DFT results

BaOsO5 (No. 75) by HSE06 => calculated minimum direct band gap 2.46 eV
Li3OBr antiperovskite by r2SCAN => calculated minimum direct band gap 5.17 eV
Li2CaMgF6 (No. 142) by r2SCAN => calculated minimum direct band gap 8.20 eV
CuAu-ordered CuAlS2 by HSE06 => calculated minimum direct band gap 2.76 eV [measured: CuAlS2 (chalcopyrite, I-42d): band gap 3.5 eV (direct)]
BiCdO2Br (No. 38) by HSE06+D3 => calculated minimum direct band gap 3.47 eV, crystal density 7.44 g/cm3, energy relative to the most stable decomposition products 16 meV per atom
TlBi(AsO4)2 (No. 82) by HSE06 => calculated minimum direct band gap 3.35 eV
Pb2AlSbO6 (No. 225) by HSE06 => calculated minimum direct band gap 4.02 eV
MgTiO2 (No. 194) by HSE06 => calculated minimum direct band gap 2.24 eV
Cs2GeI4 (Fmm2) by HSE06 => calculated minimum direct band gap 1.44 eV
ZnSiF6 (No. 148) by HSE06+D3 => calculated minimum direct band gap 8.75 eV, crystal density 3.87 g/cm3, energy relative to the most stable decomposition products -30 meV per atom
Na3IrF6 (No. 14) by HSE06 => calculated minimum direct band gap 4.79 eV
Al2TeSe (P-3m1) by HSE06 => calculated minimum direct band gap 2.20 eV
HgZnGeS4 (No. 82) by HSE06 => calculated minimum direct band gap 2.49 eV
BaSrHgTe3 (No. 62) by HSE06 => calculated minimum direct band gap 1.68 eV
K2ZrO2S (No. 63) by r2SCAN => calculated minimum direct band gap 3.68 eV
Li3GaO3 (No. 20) by HSE06 => calculated minimum direct band gap 5.42 eV